| Formula | Case | Functional | Remark | Result |
|---|---|---|---|---|
| TaI₅(a) → TaI₄(a) + I(a) on Al-terminated Al₃Ta(110) predosed to a coverage of 17.2 H atoms/nm² | supercell area of 1.4 nm² | r2SCAN+rVV10//rev-vdW-DF2 | the same calculation in rev-vdW-DF2 missed its lab check on clean surfaces' barriers; the surface itself rearranges; the search may have missed a lower arrangement of the layer; may include a further rebuilding of the surface; it binds differently on the clean surface | transition-state energy relative to that on the clean surface, both referenced to the gas phase 0.41 eV |
| amorphous GaZnO_x (Ga/Zn = 5/1) | O atom (bonded to 4 Ga; 2.60 Å from the defect) at an O vacancy holding two H (charge 0; as two H on metals; the missing O was bonded to 3 Ga; nearest metals Ga at 1.7 Å, Ga at 1.9 Å, Ga at 2.1 Å, Zn at 2.9 Å and Ga at 3.0 Å) | LAK on r2SCAN geometries | such values missed their lab check; a learned potential made the glass | ¹⁷O QCC (C_Q) 2.70 MHz |
| alpha-gallium(III) nitride | niobium substitutional on gallium, charge 0, spin 1, about C3v symmetry, nucleus: Nb with 4 N at 2.06 to 2.16 Å, part of the defect and with the most spin | HSE06 | transition-metal guests' couplings missed their lab check; the orbital term is left out, and may be large | anisotropic hyperfine constant b of ⁹³Nb (A∥ = a + 2b) 22.3 MHz |
| ZB ZnS(110) at a coverage of 1 H₂S per top-layer Zn (2/3 as H₂S*, 1/3 as SH* + H*) | those unreacted S-H bonds that were held in place (5 per cell) around the step S-H* + MoO2Cl2 → S-MoO2Cl* + HCl, 1.2 nm² surface cell | finite-field PBEsol | not checked against measurements; the product may have lower forms; each bond is taken as a local mode | total IR intensity of their stretching modes after the reaction step (electric field normal to the surface) 34 km/mol |
| initially bare Si(100), with buckled dimers (p(2×2)), after adsorbing 3.4 N per nm² | reaction 1/2 N2(g) → N(surface), 1.18 nm² cell | HSE06//r2SCAN+rVV10 | r2SCAN+rVV10 missed its lab check on metals; a rebuilt layer, which a real surface needn't reach | coverage-averaged reaction energy, 0 → this coverage -1.21 eV; average reaction energy from 1.7 per nm² to this coverage -1.37 eV |
| Pca2₁ HfO₂ with Sc on 12.5% and Mo on 6.25% of the cation sites | fully relaxed, single Hf₂₆Sc₄Mo₂O₆₄ SQS | LDA | not checked against measurements | a-axis lattice parameter 5.179 angstrom; b-axis length 4.961 angstrom; unit-cell parameter c 4.987 angstrom |
| tantalum diffusion along the CSL heterointerface of Ru(0001) and N-terminated TiN(111) | periodic interface cell with 16:13 surface cells, 13.9° between the lattices, TiN strain 0.3% × 0.3% | r2SCAN | this method missed its lab check; an idealized interface | energy of substitutional Ta relative to the lowest-energy Ta configuration there 0.00 eV; ΔE(Ta_Ru–V_Ru) vs. the lowest-energy Ta configuration there 0.88 eV |
| β-Si₃N₄(0001) (NH₂: 6.0 nm⁻², NH: 6.0 nm⁻²) | band of the twist of NH2 bonded to two Si (mixed with the Mo-N stretch of N bonded to Mo and Si; one mode per cell) at the reacting site after the step N-MoF5* + NH3 → N-MoF4(NH2)* + HF (earlier: MoF6 binds at N-H and loses F as HF; one surface proton had also moved), 1.5 nm² surface cell | r2SCAN+rVV10 | the product may have lower forms | band composition (share of the assigned motion) 60 % |
| bare Ir(111) | ordered monolayer of the phosphonic acid C6H2F5O3P (R-PO(OH)2 → RPO3H* + ½ H2, R = pentafluorophenyl) | BEEF-vdW on rev-vdW-DF2 geometries | not checked against measurements; a thicker slab probably binds a little more strongly; a small difference, which magnifies errors | grafting energy per additional molecule between grafting densities of 2.62 and 3.14 nm⁻² (negative = favourable) -1.2 eV; grafting energy per additional molecule between grafting densities of 3.14 and 3.93 nm⁻² (negative = favourable) -1.8 eV |
| gaseous SnMe(OH)3 | name: trihydroxo(methyl)tin | binary-encounter-Bethe (BEB) theory on G0W0 levels//ωB97X-D3(BJ) | not checked against measurements | total electron impact ionisation cross-section at 100 eV 12.5 Å²; total electron impact ionisation cross-section at 200 eV 10.3 Å²; total electron impact ionisation cross-section at 500 eV 6.20 Å²; total electron impact ionisation cross-section at 1000 eV 3.80 Å² |
| amorphous InGaO_x (In/Ga = 2/1) | Ga atom (with a share of the trapped electrons; neighbours O at 1.85, 1.88 and 1.90 Å; nearest metal In at 2.62 Å; 2.1 Å from the defect) at an O vacancy holding one H (charge -1; as H on metal; the missing O was bonded to 1 In and 2 Ga; nearest metals In at 1.5 Å, Ga at 2.1 Å, Ga at 2.1 Å, In at 3.2 Å and Ga at 3.4 Å) | LAK on r2SCAN geometries | such values missed their lab check; a learned potential made the glass; the structure isn't a minimum in HSE06; it may ionize in a larger cell; metals trap two of the electrons, and in HSE06 such forms are almost never as stable as charge +1 | gallium-71 quadrupolar coupling C_Q -12.0 MHz; electric-field-gradient (EFG) asymmetry η 0.46 |
| the gas-phase dissociative ionization e⁻ + ScH(tBu)2 → Sc(tBu)2 + H⁺ + 2 e⁻ | - | ωB97M-V//ωB97X-D3(BJ) | not checked against measurements | thermochemical reaction threshold ΔE(0 K) 16.77 eV |
| vacuum-separated Hf₀.₅Zr₀.₅O₂ (101) slab containing 6 cation planes and constructed from the non-centrosymmetric orthorhombic structure (space group Pca2_1) | polarization along the c axis, alternating Hf/Zr layers, bare surfaces | PBEsol on r2SCAN+rVV10 geometries | not checked against measurements; it may have no barrier to the lower form; only metastable | vacuum-level shift on going from the negatively to the positively polarised face -0.80 eV |
| 4H-silicon carbide | phosphorus-nitrogen pair (P_C–N_C), global-minimum configuration found for each charge state | HSE06 | its two charges lie on unlike sites or axes; a charge isn't stable at this strain; not checked against measurements | CTL (+1/0) referenced to the valence band edge, +2% in-plane biaxial strain on (001) 2.322 eV |
| cleavage of the Si–Si bond in the Si cluster model Si(OH)₃-SiF₃ by HF in water | explicit solvation by 3 further H2O, 1 mol dm⁻³ etchant, by an associative mechanism | PBE0-D3(BJ)/SMD//B3LYP-D4 | this method missed its lab check; in ωB97M-V/SMD it lies below a neighboring minimum, so is no barrier from that side | TS3 free energy referenced to the free reactants (H transfer, 25 °C) 2.0 kJ mol⁻¹ |
| CH₃CH(CH₃)OH adsorbed on Ru(0001) with a precoverage of 2.0 CH₂CHCHCH₂ nm⁻² | supercell area of 1.02 nm² | rev-vdW-DF2 | - | net Bader charge of the adsorbate -0.04 e; adsorption-induced work function shift Δφ -0.38 eV; largest harmonic frequency of the adsorbed species 3292 cm⁻¹ |